Simulation summary

formula & space group & system & method & remark & result \\
\hline
splitting of surface-bound Rh(CF$_3$C(O)CC(CF$_3$)O)(CO)$_2$ into surface-bound Rh(CO)$_2$ and CF$_3$C(O)CC(CF$_3$)O on rhodium(111) & - & - & harmonic transition-state theory on RPBE//rev-vdW-DF2 & the barrier may be far too high, as the path may not begin at the reactant's lowest pose & log10 of the forward rate constant in s⁻¹ at 200 °C 9.4; log10 of the forward rate constant in s⁻¹ at 300 °C 10.2; log10 of the forward rate constant in s⁻¹ at 400 °C 10.7; log10(k$_{rev}$/s⁻¹) at 300 °C, per site at unit coverages 7.5 \\
SiMe3F adsorbed on Ir(111), with a quarter layer of O in fcc hollows (2×2) & - & coverage 0.98 per nm², intact & r2SCAN+rVV10 & - & net Bader charge of the adsorbate 0.03 e; ΔΦ$_{ads}$ -1.00 eV \\
amorphous InGaZnO_x (In/Ga/Zn molar ratio 1/3/6) & - & Ga atom (neighbours O at 1.85, 1.86 and 1.90 Å; nearest metal Zn at 3.08 Å; 2.06 Å from the defect) with the most spin in its sphere at an O vacancy (charge +1; the missing O was bonded to 1 In, 1 Ga and 1 Zn; nearest metals Ga at 2.1 Å, In at 2.1 Å, Zn at 2.5 Å, Zn at 3.2 Å and Ga at 3.4 Å) & HSE06 on r2SCAN geometries & not checked against measurements; a learned potential made the glass; this method's Ga and In couplings were 30 to 70% too small in two measured radicals; the isotropic part lacks core polarization; this form is never the stable one in HSE06 & a$_{iso}$ for ⁶⁹Ga 2557 MHz; smallest-magnitude ⁶⁹Ga A-tensor principal value 2488 MHz; ⁶⁹Ga HFC tensor principal value of intermediate magnitude 2490 MHz; ⁶⁹Ga hyperfine principal value (largest in magnitude) 2692 MHz \\
gaseous TiH2F & - & name: fluorodihydridotitanium & ωB97M-V//ωB97X-D3(BJ) & - & Ti 3d character of the excess-electron orbital in the relaxed anion 78 %; Ti 4s character of the excess-electron orbital in the relaxed anion 18 %; rms radius of the anion orbital holding the extra electron after geometry relaxation 1.4 angstrom \\
amorphous TiO2 with 4.1 OH per nm² & - & trimethoxy(propyl)silane adsorbed, 1.46 nm² cell, gas at 10 Pa & transition-state theory on rev-vdW-DF2//r2SCAN+rVV10 & not checked against measurements; one patch of a glass that a learned potential made & base-10 logarithm of the equilibrium fractional coverage of the intact adsorbate at 250 °C, without reactions -6.0 \\
wurtzite GaN & - & ($\mathrm{H_{i}}$–$\mathrm{Cd_{Ga}}$) defect complex, charge 0, Cs symmetry, local vibrational mode: the 3rd highest of 4, a bend or wag of H across its bond to N & PBEsol at r2SCAN's lattice & - & harmonic frequency ω 944 cm^-1 \\
Co(0001) with no preadsorbed species & - & band of the antisymmetric deformation of CH3 bonded to C (2 modes per cell) at the reacting site after the step EtSH → SEt* + H* (EtSH dissociates at a bond to H), 0.8 nm² cell & DFT-PBEsol & such values missed their lab check in r2SCAN+rVV10; the product may have lower forms & intensity-weighted average harmonic wavenumber 1406 cm^-1 \\
product-complex minimum on the gas-phase potential energy surface for the protolysis Rh(CH$_2$CHCH$_2$)(CO)$_2$ + HI → RhI(CO)$_2$ + CH$_3$CHCH$_2$ & - & singlet & ωB97X-D3(BJ) & - & interatomic distance R(Rh-C) for the bond cleaved during the reaction 2.29 angstrom; Rh-C MBO (bond broken on reaction) 0.83; interatomic distance R(H-I) for the bond cleaved during the reaction 4.78 angstrom; H-I MBO (bond broken on reaction) 0.00; d(Rh–I) for the bond formed by the reaction 2.61 angstrom; Rh-I MBO (bond formed on reaction) 0.77 \\
CH$_3$CH + F channel of gas-phase CH$_3$CHF dissociation & - & parent molecule: 1-fluoroethyl radical & ωB97M-V//ωB97X-D3(BJ) & not checked against measurements; a ground state's spin is unsure & ΔE$_{diss}$(0 K) 5.24 eV \\
amorphous In-Ga-Zn oxide (In:Ga:Zn = 5:1:6) & - & Zn atom (bonded to 4 O at 2.01 to 2.08 Å), defect-free, quenched sample 2 & r2SCAN with semicore states & such values missed their lab check; a learned potential made the glass & C_Q(⁶⁷Zn) 23.0 MHz \\
amorphous InGaZnO_x (In/Ga/Zn molar ratio 2/1/1) & - & O atom (bonded to 2 In and 1 Ga; 3.11 Å from the defect) at interstitial H (charge +1; as a hydroxyl; nearest metals In at 2.7 Å, In at 2.7 Å, In at 2.8 Å, In at 3.2 Å and Ga at 3.4 Å) & DFT-r2SCAN & not checked against measurements; a learned potential made the glass; without the cell's charged background, about 0.2 eV higher per unit of positive charge; with the core hole its sign may differ & initial-state ΔBE(O 1s) vs. the O mean in the defect-free film 0.11 eV; defect-induced initial-state shift in the O 1s binding energy of the same atom 0.10 eV \\
rutile TiO2 with 2 La for Ti and 1 O vacancy in 8 formula units & - & lowest arrangement found, (110) film clamped to the lattice of SnO2, space group P1 & r2SCAN+rVV10 & not checked against measurements; the rutile cell is probably only metastable; the rutile cell is partly reconstructed; for one orientation of the dopants & effective coordination number (ECoN) of La 6.2; maximum La displacement from the ideal position 0.72 angstrom; maximum O displacement from the ideal position 0.90 angstrom \\
Ti & #194 & random distribution of interstitial carbon, 6.2 per 100 lattice sites & DFT-PBEsol & - & electronic density of states at the Fermi energy, N(E$_F$) 0.83 states/(eV atom) \\
2H-MoSe2 (P63/mmc) with P on 2.08% of the Se sites (6.7×10²⁰ cm⁻³) & - & bulk layered crystal, periodic array of neutral dopants, at the undoped r2SCAN+rVV10 lattice, no spin-orbit coupling & TASK on r2SCAN+rVV10 geometries & not checked against measurements; the sampled k-points may miss some valleys & penetration of the Fermi level into the valence band of the impurity-free host with as many holes in a uniform negative background 0.304 eV \\
clean α-Al$_2$O$_3$(0001) & - & C atom (bonded to 2 H, C and Al; C-C 1.54 Å, C-Al 2.00 Å) of intact adsorbed AlEt3, coverage 0.73 per nm² & r2SCAN ΔSCF on r2SCAN+rVV10 geometries & its lab check passed, but had no case like this; at best metastable, as a reacted form is lower & C 1s XPS peak position on a binding-energy scale zeroed at the adsorbate-free surface's vacuum level and calibrated with one measured line 288.22 eV \\
short-circuited TiN(111)/Al$_{0.67}$Sc$_{0.33}$N(0001)/TiN(111) capacitor with a wurtzite film and Ti-terminated electrodes & - & 8 cation planes thick, ordered alloy with zigzag chains of the rarer cation, rock-salt TiN strained to fit the film, abrupt single-domain model, planes counted from the interface that the polarization points away from & r2SCAN+rVV10 & not checked against measurements; the electrode is strained by up to 5.6% & layer-projected DOS at the Fermi energy, cation layer 7 0.0066 per eV per cation; layer-projected DOS at the Fermi energy, cation layer 8 0.021 per eV per cation \\